Calculated properties

r²SCAN+rVV10 gives a Pca2_1 Hf0.5Zr0.5O2 (011) slab in vacuum (8 cation layers) (polar c axis, layer-by-layer Hf/Zr ordering, 3 adsorbed NH3 per face per 37 Å² surface unit cell) (remark: not checked against measurements) an average bond length d_avg in cation layer 1 counted from the face on the positive side of the polarization of 2.117 Å, an average bond length d_avg in cation layer 2 counted from the face on the positive side of the polarization of 2.150 Å, an average bond length d_avg in cation layer 3 counted from the face on the positive side of the polarization of 2.118 Å, an average bond length d_avg in cation layer 4 counted from the face on the positive side of the polarization of 2.128 Å, an average bond length d_avg in cation layer 5 counted from the face on the positive side of the polarization of 2.121 Å and an average bond length d_avg in cation layer 6 counted from the face on the positive side of the polarization of 2.129 Å.

PBEsol (partly with r²SCAN force constants) + T-matrix and Boltzmann transport predicts that a Ni_Sn center in cassiterite (tin dioxide) (isotropic average, with 1e20 neutral defects per cm³) (remark: the same calculation in r2SCAN missed its lab check) has a reduction in lattice thermal conductivity at 300 K of 18 % and a thermal resistivity increment ΔW (300 K) of 5.8 m K/kW.

r²SCAN+rVV10 predicts that HF-covered GaN(10-10) (6.1 HF/nm², initially bare) (surface area of 0.99 nm² per cell) has a shift of the vacuum level from the unmodified surface, relative to the potential deep in the slab of 1.93 eV.

HSE06 on r²SCAN geometries gives an O atom (bonded to 4 Ga; 2.95 Å from the defect) at an O vacancy holding one H (charge +1; as H on metal; the missing O was bonded to 3 Ga; nearest metals Ga at 1.7 Å, Ga at 1.9 Å, Ga at 2.5 Å, Ga at 3.1 Å and Ga at 3.5 Å) in non-crystalline Ga2O3 (remark: such values missed their lab check; a learned potential made the glass) a C_Q(¹⁷O) of 2.63 MHz.

r2SCAN meta-GGA predicts that Lu-Si divacancy in LuSi (space group Cmcm) (remark: not checked against measurements) has a binding energy (Si vacancy and Lu vacancy, > 0 is attractive) of 0.75 eV.

ωB97M-V/SMD//B3LYP-D4 gives the aqueous oxidation of the Si-C bond of SiF3-CH3 (a cluster model of a low-k organosilicate) by peracetic acid (3 extra explicit H2O, [etchant] = 1 M, multistep oxidation pathway) (remark: this method missed its lab check; probably too high, as this functional overestimates saddles with a long O-O bond) an electronic energy of the second transition state relative to the separated reactants (C-O forms, Si-C breaks and O-O breaks) of 76.0 kJ/mol.

optB88-vdW//rev-vdW-DF2 predicts that the reaction CH3CCH* → CH2CCH* + H* on Si-terminated IrSi(011) (axes b < a < c) (remark: not checked against measurements) has a reaction energy relative to isolated adsorbed species, without coadsorbate interactions of 0.62 eV.

one-shot HSE06 on r²SCAN+rVV10 orbitals and geometries predicts that a Pca2_1 ZrO2 (101) slab in vacuum (8 cation layers) (polar axis: c, cell: 1x2 (74 Å²), positive face: F⁻ added, negative face: F replaces O, 3 of each per cell) (remark: not checked against measurements) has a bulk energy of the parent phase with respect to monoclinic P21/c bulk of 62.4 meV per cation and an IE shift vs. bare film (from bulk Ev, avg. of both faces) of 0.39 eV.